Calculated properties

HSE gives rhombohedral RbTlSe [R3m, No. 160] a Debye characteristic temperature from elastic data of 106.0 K.